Calculated properties

## Ti3Rh2In3 (P-62m)
r2SCAN meta-GGA results
mean Bader charge (Ti): 1.36 e
mean Bader charge (Rh): -1.56 e
mean Bader charge (In): -0.32 e

## Cr2Rb2GeSe6 (#12)
HSE06 hybrid DFT results
calculated least direct gap: 1.55 eV

## Ca2Ba2P2Se (#139)
r2SCAN+rVV10 results
electron effective mass: 0.38 electron masses

## CaLaFeVO6 (Pc)
r2SCAN+U results
elastic constant (C44): 95.9 GPa
elastic constant (C55): 93.0 GPa
elastic constant (C66): 75.8 GPa
elastic constant (C15): -12.2 GPa
elastic constant (C25): -0.9 GPa
elastic constant (C35): 1.1 GPa

## Ta3Ru5 (Cmmm)
r2SCAN meta-GGA results
states at Fermi level with spin-orbit coupling: 0.58 per eV per atom
cohesive energy with spin-orbit coupling: 7.00 eV/atom

## Na2MnGeF6 (R3)
r2SCAN+U results
elastic constant (C15): -3.7 GPa

## ZnIrSc4 (#216)
r2SCAN meta-GGA results
mean Bader basin volume (Sc): 14.5 Å³
mean Bader basin volume (Ir): 34.7 Å³
mean Bader basin volume (Zn): 27.5 Å³

## Al2AgTa (#123)
r2SCAN meta-GGA results
unscreened plasma energy of free electrons: 4.41 eV
least unscreened plasma energy over polarisations: 4.07 eV
lowest plasmon: 17.32 eV
plasmonic quality −ε1/ε2 at 633 nm: 0.04
sunlight absorbed by an opaque piece: 41 %
daylight through a 10 nm film: 24 %